Computed values

non-crystalline InGaZnO4 formed by cooling at 3 kelvin per picosecond, O atom (bonded to 1 In and 3 Zn at 1.90 to 2.39 Å), quenched sample no. 1, free of defects; HSE06 on r2SCAN geometries (remark: such values missed their lab check; a learned potential made the glass; the sign means little, as η is near 1); nuclear quadrupole coupling constant C_Q of ¹⁷O: -3.63 MHz
amorphous Ga2O3, O atom (neighbours Ga at 1.86 Å (which has 5 O), Ga at 1.89 Å (4 O), Ga at 1.91 Å (5 O); 2.31 Å from the defect) at an O vacancy (charge +2; the missing O was bonded to 4 Ga; nearest metals Ga at 1.9 Å, Ga at 2.1 Å, Ga at 2.4 Å, Ga at 2.6 Å and Ga at 3.1 Å); HSE06 on r2SCAN geometries (remark: such values missed their lab check; a learned potential made the glass); nuclear quadrupole coupling constant C_Q of ¹⁷O: 5.71 MHz; electric-field-gradient (EFG) asymmetry η: 0.09
amorphous In-Ga-Zn-O (In:Ga:Zn = 3:1:2), O atom (bonded to 3 In and 1 Zn at 1.98 to 2.20 Å), quenched sample no. 3, free of defects; HSE06 on r2SCAN geometries (remark: such values missed their lab check; a learned potential made the glass); nuclear quadrupole coupling constant C_Q of ¹⁷O: 1.23 MHz
amorphous In-Ga-Zn-O (In:Ga:Zn = 4:1:1), O atom (neighbours Ga at 1.82 Å (which has 4 O), Ga at 1.87 Å (4 O), Zn at 2.05 Å (4 O); 3.23 Å from the defect) at an O vacancy holding one H (charge +1; as H on metal; the missing O was bonded to 1 In and 2 Ga; nearest metals Ga at 1.8 Å, In at 2.3 Å, Ga at 2.7 Å, In at 3.6 Å and In at 3.6 Å); LAK on r2SCAN geometries (remark: such values missed their lab check; a learned potential made the glass); nuclear quadrupole coupling constant C_Q of ¹⁷O: 4.79 MHz; electric-field-gradient (EFG) asymmetry η: 0.48
amorphous In-Ga-Zn-O (In:Ga:Zn = 4:2:3), O atom (bonded to 2 In and 1 Ga at 1.90 to 2.11 Å), quenched sample no. 2, free of defects; HSE06 on r2SCAN geometries (remark: such values missed their lab check; a learned potential made the glass); nuclear quadrupole coupling constant C_Q of ¹⁷O: 6.29 MHz
amorphous GaZnO_x (Ga/Zn = 1/2), O atom (bonded to 1 Ga and 3 Zn; 3.60 Å from the defect) at interstitial H (charge -1; as H on metal; nearest metals Zn at 1.6 Å, Zn at 1.8 Å, Ga at 2.8 Å, Ga at 2.9 Å and Ga at 3.1 Å); DFT-r2SCAN (remark: such values missed their lab check; a learned potential made the glass; usually not the lowest form at this charge); nuclear quadrupole coupling constant C_Q of ¹⁷O: 3.22 MHz; electric-field-gradient (EFG) asymmetry η: 0.61
amorphous In-Ga-Zn-O (In:Ga:Zn = 5:1:6), O atom (bonded to 2 In and 1 Zn at 1.94 to 2.20 Å), quenched sample no. 1, free of defects; HSE06 on r2SCAN geometries (remark: such values missed their lab check; a learned potential made the glass; the sign means little, as η is near 1); nuclear quadrupole coupling constant C_Q of ¹⁷O: -3.70 MHz
amorphous In-Ga-Zn-O (In:Ga:Zn = 1:3:6), O atom (bonded to 1 In, 1 Ga and 1 Zn; 3.34 Å from the defect) at an O vacancy (charge +2; the missing O was bonded to 1 Ga and 3 Zn; nearest metals Zn at 1.9 Å, Zn at 2.4 Å, Ga at 2.8 Å, Zn at 3.0 Å and Zn at 3.1 Å); DFT-r2SCAN (remark: such values missed their lab check; a learned potential made the glass); nuclear quadrupole coupling constant C_Q of ¹⁷O: 5.10 MHz; electric-field-gradient (EFG) asymmetry η: 0.46
amorphous In-Ga-Zn-O (In:Ga:Zn = 1:1:4), O atom (bonded to 1 In and 3 Zn at 1.85 to 2.20 Å), quenched sample no. 2, free of defects; LAK on r2SCAN geometries (remark: such values missed their lab check; a learned potential made the glass); nuclear quadrupole coupling constant C_Q of ¹⁷O: 1.79 MHz
amorphous InZnO_x (In/Zn = 2/1), O atom (bonded to 2 In and 2 Zn at 2.01 to 2.19 Å), quenched sample no. 1, free of defects; LAK on r2SCAN geometries (remark: such values missed their lab check; a learned potential made the glass); nuclear quadrupole coupling constant C_Q of ¹⁷O: 3.83 MHz
amorphous InZnO_x (In/Zn = 1/3), O atom (bonded to 1 In and 3 Zn; 2.95 Å from the defect) at an O vacancy holding one H (charge -1; as H on metal; the missing O was bonded to 4 Zn; nearest metals Zn at 1.3 Å, Zn at 1.7 Å, Zn at 1.7 Å, Zn at 2.8 Å and In at 3.3 Å); HSE06 on r2SCAN geometries (remark: such values missed their lab check; a learned potential made the glass; it may ionize in a larger cell; metals trap two of the electrons, and in HSE06 such forms are almost never as stable as charge +1; includes a lasting rearrangement of the glass); nuclear quadrupole coupling constant C_Q of ¹⁷O: -1.52 MHz
amorphous In-Ga-Zn-O (In:Ga:Zn = 2:2:1), O atom (bonded to 2 Ga and 1 Zn at 1.83 to 1.94 Å), quenched sample no. 6, free of defects; r2SCAN with semicore states (remark: such values missed their lab check; a learned potential made the glass); nuclear quadrupole coupling constant C_Q of ¹⁷O: 5.65 MHz
amorphous In-Ga-Zn oxide (In:Ga:Zn = 10:1:1), O atom (bonded to 2 In and 1 Ga; 3.18 Å from the defect) at an O vacancy (charge +2; the missing O was bonded to 2 In, 1 Ga and 1 Zn; nearest metals Zn at 1.9 Å, In at 2.3 Å, In at 2.5 Å, Ga at 2.5 Å and Ga at 3.6 Å); HSE06 on r2SCAN geometries (remark: such values missed their lab check; a learned potential made the glass); nuclear quadrupole coupling constant C_Q of ¹⁷O: 5.59 MHz
amorphous In-Ga-Zn oxide (In:Ga:Zn = 2:1:1), O atom (bonded to 3 In and 1 Zn at 1.95 to 2.24 Å), defect-free, quenched sample 6; LAK on r2SCAN geometries (remark: such values missed their lab check; a learned potential made the glass); nuclear quadrupole coupling constant C_Q of ¹⁷O: -1.74 MHz
amorphous In-Ga-Zn-O (In:Ga:Zn = 1:1:2), O atom (bonded to 4 Zn; 3.34 Å from the defect) at an O vacancy (charge 0; the missing O was bonded to 2 In and 2 Zn; nearest metals Zn at 1.7 Å, In at 1.8 Å, In at 2.5 Å, Zn at 2.6 Å and Zn at 3.5 Å); HSE06 on r2SCAN geometries (remark: such values missed their lab check; a learned potential made the glass); nuclear quadrupole coupling constant C_Q of ¹⁷O: 1.56 MHz
amorphous In-Ga-Zn-O (In:Ga:Zn = 1:3:2), O atom (bonded to 2 In, 1 Ga and 1 Zn; to 1 In, 1 Ga and 1 Zn without the defect; 3.44 Å from the defect) at an O vacancy holding one H (charge -1; as H on metal; the missing O was bonded to 2 In, 1 Ga and 1 Zn; nearest metals Ga at 1.8 Å, In at 1.9 Å, Zn at 2.6 Å, In at 3.0 Å and Ga at 3.6 Å); DFT-r2SCAN (remark: such values missed their lab check; a learned potential made the glass; it may ionize in a larger cell; metals trap two of the electrons, and in HSE06 such forms are almost never as stable as charge +1); nuclear quadrupole coupling constant C_Q of ¹⁷O: 2.94 MHz; electric-field-gradient (EFG) asymmetry η: 0.86